Task: estimate the r²SCAN result for an In atom (neighbours O at 2.06, 2.10, 2.13, 2.16 and 2.33 Å; nearest metal Zn at 2.98 Å; 4.39 Å from the defect) at an O vacancy holding one H (charge 0; as H on metal; the missing O was bonded to 1 In, 1 Ga and 1 Zn; nearest metals Ga at 1.7 Å, Zn at 1.9 Å, Zn at 2.9 Å, In at 3.1 Å and In at 3.6 Å) in low-density amorphous InGaZnO$_4$ (5.24 g/cm³) (remark: a learned potential made the glass; it may ionize in a larger cell).
Answer: l = 0 component of the spin population in the atom's PAW augmentation sphere 0.011 electrons, p component of the local spin magnetization in the PAW sphere 0.003 electrons and local d spin magnetization in the PAW sphere 0.001 electrons